DFT results

Task: estimate the mBEEF result for substitutional Pt on the Al site in cubic Mn2CoAl in F-43m, no. 216 (1 in every 8 substituted) (remark: doubtful: it includes the strain energy of another functional's geometry).
Answer: substitution energy 0.45 eV

Q: What does r2SCAN+SOC give for substitutional Cu on the Mg site (14-fold site) in tetragonal Mg2Au4AgZn in P4/mmm, no. 123 (1 in every 8 substituted) (remark: doubtful: it includes the strain energy of another functional's geometry)?
A: The substitution energy is 1.46 eV.

Q: What does r²SCAN give for P substituting for S in La3Bi2S in P-3m1 (1 in 4)?
A: The substitution energy is 0.99 eV.

Q: What does LDA give for substitutional Cl on the Se site (site 1 of 3) in orthorhombic Ag3BiSe4 in Pmn2_1, no. 31 (1 in every 16 substituted) (remark: doubtful: it includes the strain energy of another functional's geometry)?
A: The substitution energy is -1.40 eV.

Q: What does r²SCAN give for substitutional Cl on the At site in rhombohedral Ca2AgO6At in R3, no. 146 (1 in every 4 substituted) (remark: doubtful)?
A: The substitution energy is 5.26 eV.

Task: estimate the PBEsol result for substitutional Zn on the Sn site (site 3 of 3) in trigonal Au5InSn6 in P-3m1, no. 164 (1 in every 18 substituted).
Answer: substitution energy 0.27 eV

Q: What does PBEsol give for substitutional Zn on the N site in cubic platinum pernitride in Pa-3, no. 205 (1 in every 16 substituted)?
A: The substitution energy is 5.14 eV.

Q: What does PBEsol give for substitutional Ti on the Zr site in tetragonal Zr2Pd9Zn in P4/mmm, no. 123 (1 in every 4 substituted)?
A: The substitution energy is 0.76 eV.